r²SCAN run on amorphous In-Ga-Zn oxide (In:Ga:Zn = 1:3:2), O vacancy (charge +2) (remark: not checked against measurements; a learned potential made the glass; with the core hole its sign may differ; some sites include a lasting rearrangement of the glass) finished: 1σ of ΔE_B(O 1s, initial state) over 33 sites, each averaged over O within 4 Å of the defect, referenced to those atoms without the defect = 0.16 eV
r²SCAN run on amorphous In-Ga-Zn-O (In:Ga:Zn = 5:1:6), O vacancy holding two H (charge +2) (remark: not checked against measurements; a learned potential made the glass; with the core hole its sign may differ; some sites include a lasting rearrangement of the glass) finished: site-to-site 1σ variation in the initial-state O 1s CLS for 7 sites, each an average over O within 4 Å of the defect other than hydroxyl O, relative to the same atoms without the defect = 0.10 eV
r²SCAN run on amorphous In-Ga oxide (In:Ga = 1:5), O vacancy holding two H (charge +2) (remark: not checked against measurements; a learned potential made the glass; with the core hole its sign may differ; some sites include a lasting rearrangement of the glass) finished: site-to-site 1σ variation in the initial-state O 1s CLS for 9 sites, each an average over O within 4 Å of the defect other than hydroxyl O, relative to the same atoms without the defect = 0.08 eV